Q: What does r2SCAN+rVV10 give for monoclinic zinc fluoborate (C2/c)?
A: The bulk modulus B is 13 GPa.

Task: estimate the r2SCAN+rVV10 result for trigonal Cs<sub>3</sub>Li<sub>2</sub>ScBr<sub>8</sub> (P-3m1).
Answer: V/N 34.8 Å³/atom

Q: What does r²SCAN give for rhombohedral Ba<sub>2</sub>Mo<sub>15</sub>Se<sub>19</sub> (R-3c)?
A: The g(E<sub>F</sub>) is 0.52 per eV per atom.

Task: estimate the r²SCAN result for Ca2AgZn3 (Cm).
Answer: heat of formation -0.31 eV per atom

Q: What does r²SCAN give for tetragonal LaPdAgSn<sub>2</sub> (P4/nmm)?
A: The plasma frequency is 4.62 eV, the root mean square (RMS) electron velocity on the Fermi surface is 7.19 ×10⁵ m/s, the electrical resistivity times electron MFP is 17.4 ×10⁻¹⁶ Ω m², the minimum plasma energy ħω_p is 3.78 eV, the highest plasma frequency ω<sub>p</sub> in any direction is 4.99 eV and the ρλ product along the best axis is 14.6 ×10⁻¹⁶ Ω m².

Q: What does r²SCAN give for orthorhombic Mg<sub>2</sub>RhIrO<sub>8</sub> (Cmmm)?
A: The 400–700 nm absorption cross section per volume of a sphere in water in the small-particle limit is 24 μm²/μm³ and the 700–1350 nm absorption cross section per volume of a sphere in water in the small-particle limit is 5.0 μm²/μm³.

Q: What does r²SCAN give for ErRe2 (P63/mmc)?
A: The Re(ε) at 633 nm is -8.0 and the dielectric loss factor ε″ at 633 nm wavelength is 30.

Task: estimate the r²SCAN result for hexagonal VRuB (P-62m).
Answer: magnitude of C<sub>Q</sub>(Ru) 85.5 MHz and max. NQR freq. (Ru) 25.6 MHz

Task: estimate the r2SCAN+rVV10 result for Cs2MgNp2S6 (C2/m).
Answer: 5p orbital population per Cs atom (occupied states) 6.0, centroid of the occupied Cs 5p PDOS (E<sub>VBM</sub> = 0) -8.25 eV, 6d orbital population per Np atom (occupied states) 2.3, 5f orbital population per Np atom (occupied states) 3.9, centroid of the occupied Np 5f PDOS (E<sub>VBM</sub> = 0) -0.66 eV and 3p orbital population per S atom (occupied states) 4.8

Q: What does r²SCAN give for AuSb2P (Pmm2)?
A: The Au 5d contribution to N(E<sub>F</sub>) in states per eV per Au atom is 0.11, the Sb 5s contribution to N(E<sub>F</sub>) in states per eV per Sb atom is 0.039, the Sb 5p contribution to N(E<sub>F</sub>) in states per eV per Sb atom is 0.34 and the P 3p contribution to N(E<sub>F</sub>) in states per eV per P atom is 0.14.

Task: estimate the HSE06 result for monoclinic Cu<sub>2</sub>InSe<sub>3</sub> (Cc).
Answer: calculated band gap 0.00 eV

Task: estimate the r2SCAN+rVV10 result for triclinic CuC<sub>4</sub>N<sub>10</sub>H<sub>10</sub>Br<sub>2</sub> (P-1).
Answer: pressure coefficient of the band gap dE_g/dP 6.6 meV/GPa, calculated band gap volume deformation potential -0.12 eV, calculated volume deformation potential of the minimum direct band gap 1.74 eV and modulus of hydrostatic compression 17.8 GPa